Calculated properties

Crystal & Space group & Method & Result \\
\hline
ZnMo2O7 & P21 & a learned potential, harmonic, on a structure that the potential relaxed and DFT didn't & lowest zone-center optical phonon frequency (MLIP, imaginary shown as negative) 31 cm-1; lowest phonon frequency at cell-doubling wavevectors from a machine-learning potential (negative if imaginary) -7 cm-1; phonon ω$_{max}$ (MLIP) 1012 cm-1 \\
Na$_2$TlCl$_3$ & P$\bar{3}$m1 & a learned potential, harmonic, on a structure that the potential relaxed and DFT didn't & lowest zone-center optical phonon frequency (MLIP, imaginary shown as negative) 49 cm-1; highest Γ-point phonon frequency without LO-TO splitting (machine-learning potential) 234 cm-1; lowest phonon frequency at cell-doubling wavevectors from a machine-learning potential (negative if imaginary) 25 cm-1; imaginary soft-mode frequency from an ML potential (most negative value, 0 if none) 0 cm-1; phonon ω$_{max}$ (MLIP) 250 cm-1; average phonon frequency from a machine-learning interatomic potential 122 cm-1 \\
Ti$_2$Rh$_6$H & Fm$\bar{3}$m & a learned potential, harmonic, on a structure that the potential relaxed and DFT didn't & lowest zone-center optical phonon frequency (MLIP, imaginary shown as negative) 105 cm-1; highest Γ-point phonon frequency without LO-TO splitting (machine-learning potential) 709 cm-1; lowest phonon frequency at cell-doubling wavevectors from a machine-learning potential (negative if imaginary) 100 cm-1; imaginary soft-mode frequency from an ML potential (most negative value, 0 if none) 0 cm-1; phonon ω$_{max}$ (MLIP) 713 cm-1; average phonon frequency from a machine-learning interatomic potential 244 cm-1 \\
RbAu$_3$Sn$_4$ & P4/mmm & a learned potential, harmonic, on a structure that the potential relaxed and DFT didn't & lowest zone-center optical phonon frequency (MLIP, imaginary shown as negative) 40 cm-1; highest Γ-point phonon frequency without LO-TO splitting (machine-learning potential) 142 cm-1; lowest phonon frequency at cell-doubling wavevectors from a machine-learning potential (negative if imaginary) 26 cm-1; imaginary soft-mode frequency from an ML potential (most negative value, 0 if none) 0 cm-1; phonon ω$_{max}$ (MLIP) 155 cm-1; average phonon frequency from a machine-learning interatomic potential 90 cm-1 \\
CuCdGaS$_3$ & C222$_1$ & a learned potential, harmonic, on a structure that the potential relaxed and DFT didn't & lowest zone-center optical phonon frequency (MLIP, imaginary shown as negative) 56 cm-1; highest Γ-point phonon frequency without LO-TO splitting (machine-learning potential) 366 cm-1; lowest phonon frequency at cell-doubling wavevectors from a machine-learning potential (negative if imaginary) 41 cm-1; imaginary soft-mode frequency from an ML potential (most negative value, 0 if none) 0 cm-1; phonon ω$_{max}$ (MLIP) 385 cm-1; average phonon frequency from a machine-learning interatomic potential 207 cm-1 \\
Zr$_2$Ta$_2$C$_3$ & C2/m & a learned potential, harmonic, on a structure that the potential relaxed and DFT didn't & lowest zone-center optical phonon frequency (MLIP, imaginary shown as negative) 132 cm-1; highest Γ-point phonon frequency without LO-TO splitting (machine-learning potential) 716 cm-1; lowest phonon frequency at cell-doubling wavevectors from a machine-learning potential (negative if imaginary) 76 cm-1; imaginary soft-mode frequency from an ML potential (most negative value, 0 if none) 0 cm-1; phonon ω$_{max}$ (MLIP) 716 cm-1; average phonon frequency from a machine-learning interatomic potential 368 cm-1 \\
CaMgF$_4$ & P2$_1$/c & a learned potential, harmonic, on a structure that the potential relaxed and DFT didn't & lowest zone-center optical phonon frequency (MLIP, imaginary shown as negative) 70 cm-1; highest Γ-point phonon frequency without LO-TO splitting (machine-learning potential) 513 cm-1; lowest phonon frequency at cell-doubling wavevectors from a machine-learning potential (negative if imaginary) 18 cm-1; imaginary soft-mode frequency from an ML potential (most negative value, 0 if none) 0 cm-1; phonon ω$_{max}$ (MLIP) 594 cm-1; average phonon frequency from a machine-learning interatomic potential 295 cm-1 \\
Cu$_2$GaBS$_4$ & I$\bar{4}$ & a learned potential, harmonic, on a structure that the potential relaxed and DFT didn't & lowest zone-center optical phonon frequency (MLIP, imaginary shown as negative) 83 cm-1; highest Γ-point phonon frequency without LO-TO splitting (machine-learning potential) 645 cm-1; lowest phonon frequency at cell-doubling wavevectors from a machine-learning potential (negative if imaginary) 75 cm-1; imaginary soft-mode frequency from an ML potential (most negative value, 0 if none) 0 cm-1; phonon ω$_{max}$ (MLIP) 673 cm-1; average phonon frequency from a machine-learning interatomic potential 286 cm-1 \\